Computed values

| Crystal | Symmetry | System | Theory | Remark | Result | experimental value |
|---|---|---|---|---|---|---|
| Ba-Ca-Mg compound Ba3CaMg | Cmcm, orthorhombic | neutral Mg vacancy, 30-atom host supercell | DFT-HSE06 | - | density of states within about 0.4 eV of the Fermi level 1.180 states/eV per atom | - |
| KCaSbI6 | P312, trigonal | - | AM05 | - | computed smallest direct gap 2.634 eV | - |
| TaCo3 | I4/mmm | (100) surface, 7.2 Å film | DFT-PBEsol | - | net magnetic moment 0.59 μB per atom | - |
| Fe3Co2Pt2Ni5 | Pmm2 | - | DFT-r2SCAN | - | lattice constant a 3.593 Å; lattice constant b 3.653 Å; lattice constant c 10.80 Å | - |
| calcium bismuth oxide (CaBi2O4) | C2/m, monoclinic | (001) facet, 18.3 Å slab | DFT (LDA) | doubtful: it includes the strain energy of another functional's geometry | surface energy 0.35 J/m² | - |
| rubidium titanium selenide (RbTiSe2) | C2/c, monoclinic | (001) facet, 11.0 Å slab | DFT (LDA) | - | net magnetic moment 0.25 μB per atom | - |
| barium magnesium sulfide (BaMgS2) | Pnma, orthorhombic | - | HISS | - | computed band gap 3.78 eV | - |
| LiH2AsOF6 | Imma | neutral H vacancy, 44-atom cell | DFT-r2SCAN | - | mean outward shift of the defect site's first shell of neighbours 0.235 Å; largest shift of a host atom 0.235 Å | - |
| francium potassium silver antimonide (Fr3K2AgSb2) | R-3m, rhombohedral | neutral K vacancy, 32-atom supercell, referenced to the pure elements | DFT-PBEsol | doubtful | formation energy 1.20 eV | - |
| La-Li-Bi compound La3Li3Bi4 | I-43d, cubic | - | DFT-r2SCAN | - | volume 26.9 Å³ per atom | - |
| Pt-Ni compound PtNi3 | I4/mmm, tetragonal | (100) facet, 5.4 Å slab | DFT-HSE06 | doubtful: the cells may be in different spin or electronic states, so their differences needn't come from the stated change | net magnetic moment 0.84 μB per atom | - |
| barium titanium vanadium oxide (BaTiV2O8) | C2/m, monoclinic | (110) facet, 14.1 Å slab | DFT-r2SCAN | doubtful: the cell isn't fully relaxed | electron affinity 3.87 eV | - |
| corundum-type Ti2O3 | R-3c, rhombohedral | substitutional Cr on the Ti site, 25% Cr doping | PBEsol+SOC | - | density of states within about 0.4 eV of the Fermi level 0.546 states/eV per atom; net spin moment of the cell 2.346 μB; largest spin moment on one atom 2.456 μB; largest orbital moment on one atom, in size 0.033 μB | - |
| scandium indium nitride (ScIn2N3) | P3m1, trigonal | (11-20) facet, 7.0 Å slab | AM05 | doubtful: it includes the strain energy of another functional's geometry | surface energy 1.43 J/m² | - |
| hafnium tin oxide (Hf3SnO8) | P-43m, cubic | - | TM | - | formation energy -3.16 eV per atom | - |
| WMoC2 | Imm2 | (100) surface, 7.2 Å film | r2SCAN+rVV10 | - | computed band gap 0.00 eV | bulk WMoC2 (hexagonal, P-6m2): band gap = 0 eV (a metal, no gap) |
| GaB2As2Sb | Imm2, orthorhombic | (100) facet, 3.5 Å slab | r2SCAN+SOC | - | electron affinity 3.73 eV | - |
| Ag2HgSiSe4 | I-42m, tetragonal | (100) facet, 8.8 Å slab | DFT-PBEsol | - | computed smallest direct gap 0.688 eV | - |
| Mn-Co compound MnCo3 | P-6m2, hexagonal | (11-20) facet, 3.7 Å slab | DFT-PBEsol | doubtful: the cells may differ in a second way, such as a distortion that only some of them made, so their differences needn't come from the stated change | largest spin moment on one atom 3.771 μB | - |
| Ga6PAs2Sb3 | P3m1, trigonal | neutral H interstitial, 36-atom host supercell | AM05 | doubtful | net spin moment of the cell 0.440 μB; largest spin moment on one atom 0.107 μB | - |
| niobium selenide (Nb5Se4) | I4/m, tetragonal | substitutional Au on the Nb site (12-fold site), on 1 of 15 sublattice sites | r2SCAN+rVV10 | - | substitution energy 1.04 eV | - |
| Li2Cd2In2Te5Se | P1 | - | DFT-HSE06 | - | mean distance from Te to its 4 nearest neighbours 2.816 Å | - |
| W4S7Te | Pm | Br substituting for S (site 6 of 7), 1 in 28 | rVV10 | - | substitution energy 1.88 eV | - |
| VOF2 | Imm2 | sheet, 3 layers | PBEsol+DMFT | - | largest lasting moment of a d shell in the paramagnet 1.057 μB; largest instantaneous moment of a d shell 1.562 μB | - |